Simulation summary

In2AlN3 (P3m1) (-1% biaxial strain in the (0001) plane) was studied in r2SCAN, where its E_strain equals 2.979 meV atom⁻¹ and its mean in-plane stress (negative in compression) equals -3.250 GPa.
RbNaSn2Cl6 (R3) was studied in r2SCAN, where its frequency of the lowest Γ-point optical mode (negative values denote imaginary frequencies) equals 43.76 cm-1, its average high-frequency dielectric constant equals 3.074, its directionally averaged long-wavelength refractive index equals 1.753 and its linear birefringence (e-ray index minus o-ray index) equals -0.034.
ordered AlP0.2As0.2Sb0.6 (R3m) was studied in PET-OMat-S (machine-learned potential), where its bulk modulus B0 equals 56 GPa.
Within rVV10, ε-InSe (P-6m2) is found to have a V/N of 30.7 Å³ per atom.
Within PBEsol, Ga2Ag3Ca (Cmmm) ((001) plane strained biaxially by +2%) is found to have a V/N of 19.5 Å³ per atom.
ZnNiNa2O4 (P2/m) (-2.4% strain applied along the [100] axis) was studied in HISS, where its V/N equals 9.7 Å³ per atom.
W2Ru3Ag3 (Amm2) was studied in optB86b-vdW, where its V/N equals 15.3 Å³ per atom.
Cs3Fr3H2F4 (C2/m) was studied in PBEsol (remark: without LO-TO splitting), where its highest Γ-point phonon frequency equals 672 cm-1.